DFT results

Formula; Space group; System; Theory; Remark; Result
cubic ZrIr₃B; Pm3̄m, cubic; on the lattice of SmIr3B; DFT-PBEsol; -; "mean distance to the nearest neighbour 2.279 Å; mean distance from the Zr site to its 12 nearest neighbours 2.976 Å"
Hf4CrAlN2; P-6m2; -; MACE-MPA-0 (machine-learned potential); -; "shear modulus (Hill average) 69.92 GPa; Young's modulus (Hill average) 177.4 GPa; elastic constant C11 264.7 GPa; elastic constant C12 98.61 GPa; elastic constant C13 68.07 GPa; elastic constant C33 181.2 GPa"
SnS2; -; sheet; DFT-PBEsol; -; mean electron effective mass 0.37 electron masses
rhombohedral MgHg₃S₄; R3m, rhombohedral; +1% uniaxial strain along [1-100]; DFT-PBEsol; -; "energy relative to the unstrained cell 0.340 meV/atom; uniaxial stress, positive in tension 0.463 GPa"
trigonal HgLi₂AcBi₂; P3̄m1, trigonal; -; DFT-HSE06; -; density of states within about 0.2 eV of the Fermi level 0.335 states/eV per atom
monoclinic Mn₆S₄SeTe; Cm, monoclinic; +1% uniaxial strain along [001]; DFT-HSE06; not the ground state; "largest spin moment on one atom 4.601 μB; energy relative to the unstrained cell 0.362 meV/atom; uniaxial stress, positive in tension 0.471 GPa"
AlB5N3P3; Amm2; -; r²SCAN+rVV10; -; volume 12.4 Å³ per atom
tetragonal Ga₂BiSb; P4̄m2, tetragonal; P-4m2 order with 33% unlike pairs; AM05; doubtful: it includes the strain energy of another functional's geometry; energy relative to the P-4m2 order with 17% unlike pairs 0.689 meV/atom
monoclinic Ge₄SeTe₃; Cm, monoclinic; -; evGW0@PBEsol; -; theoretical band gap 0.48 eV
anti-La2O3-type Mg₃N₂; -; +3% biaxial strain in the (11-20) plane; DFT-HSE06; -; mean electron effective mass 0.19 electron masses
orthorhombic LaRu₂Ga; Cmcm, orthorhombic; on the lattice of LaRu2Si; OFR2; -; density of states within about 0.2 eV of the Fermi level 0.725 states/eV per atom
trigonal PS₂; P3̄m1, trigonal; on the lattice of AsS2; SCAN+rVV10; -; "density of states within about 0.2 eV of the Fermi level 0.459 states/eV per atom; mean Fermi velocity 5.442 10⁵ m/s"
orthorhombic CdHg₄SeTe₄; Imm2, orthorhombic; -2% biaxial strain in the (001) plane; DFT-HSE06; -; "energy relative to the unstrained cell 3.789 meV/atom; mean in-plane stress, positive in tension -0.906 GPa"
monoclinic NiGe₂F₆; C2/m, monoclinic; -; r²SCAN+rVV10; -; net magnetic moment 0.22 μB per atom
tetragonal Ba₄Ge₃O₁₀; I4/mmm, tetragonal; on the lattice of Ba4Sn3O10; DFT-r2SCAN; -; theoretical smallest direct gap 0.667 eV
MnZnF4; C2/c; -; DFT-r2SCAN; -; "density 4.685 g/cm³; mean distance to the nearest neighbour 2.014 Å; lattice constant a 11.12 Å; lattice constant b 5.300 Å; lattice constant c 5.104 Å; β of the conventional cell 112.3 °"
tetragonal CH₄As₂O; P4̄2₁m, tetragonal; at 3 GPa; r²SCAN+rVV10; doubtful; mean electron effective mass 0.72 electron masses
β-quartz SiO₂; -; +1.6% uniaxial strain along [0001]; DFT-r2SCAN; -; mean transverse strain -0.663 %
tetragonal HfZrTi₂Pd₄Cu₄Ga₄; I4̄2m, tetragonal; -; DFT-PBEsol; -; volume 14.6 Å³ per atom
hexagonal Sc₃Zr₃VBi₂; P6̄2m, hexagonal; -; PET-OMat-S (machine-learned potential); -; "shear modulus (Hill average) 40.46 GPa; Young's modulus (Hill average) 103.0 GPa; elastic constant C11 127.4 GPa; elastic constant C12 55.41 GPa; elastic constant C13 53.91 GPa; elastic constant C33 104.4 GPa"
tetragonal FeCo₇; P4/mmm, tetragonal; -; PET-OMat-S (machine-learned potential); -; energy relative to the Fm-3m structure 1.56 meV/atom
Zr2VCo2Cu; P-1; -; r²SCAN+rVV10; -; volume 14.3 Å³ per atom
orthorhombic LiZrNO; Pmmn, orthorhombic; -; DFT-r2SCAN; -; mean electron effective mass 0.72 electron masses
tetragonal Ir₃Pt₄Cu; P4/mmm, tetragonal; -; DFT-HSE06; -; "elastic constant C33 364.5 GPa; elastic constant C44 138.4 GPa; Poisson's ratio (Hill average) 0.322; longitudinal speed of sound in a polycrystal 4.606 km/s; transverse speed of sound in a polycrystal 2.362 km/s; elastic Debye temperature 324.3 K"